Simulation summary

Compound, Symmetry, System, Method, Result
HfZr₅N₆, No. 187, -, DFT-PBEsol, electronic DOS in a window of about ±0.4 eV centered on the Fermi energy 0.266 states/eV per atom; modulus of rigidity (Hill average) 159.8 GPa; Young's modulus E in the Hill approximation 399.7 GPa; elastic stiffness constant C11 509.6 GPa; elastic stiffness constant C12 149.0 GPa; elastic stiffness constant C13 134.9 GPa
Ir₃Sn₂Pb, No. 155, -, DFT-r2SCAN, electronic DOS in a window of about ±0.4 eV centered on the Fermi energy 0.434 states/eV per atom; highest Γ-point phonon frequency of the simulation cell 191.4 cm^-1; alloy formation enthalpy from the P63/mmc parent compounds IrSn and IrPb 2.080 meV atom⁻¹
Ga₃AsBi₂, No. 36, -, DFT-PBEsol, electronic DOS in a window of about ±0.4 eV centered on the Fermi energy 0.107 states/eV per atom; modulus of rigidity (Hill average) 26.15 GPa; Young's modulus E in the Hill approximation 66.54 GPa; Voigt-Reuss-Hill Poisson ratio ν_VRH 0.272; polycrystalline longitudinal elastic wave velocity vl 3.492 km/s; transverse sound velocity vt of the polycrystalline aggregate 1.954 km/s
Sn₃VS₇Te, No. 156, cell parameters taken from Sn₃ZrS₇Te, HSE06+D3(BJ), electronic DOS in a window of about ±0.4 eV centered on the Fermi energy 0.086 states/eV per atom; spin polarization P close to the Fermi level 53.42 %; largest single-site spin moment (m_max) 1.820 Bohr magnetons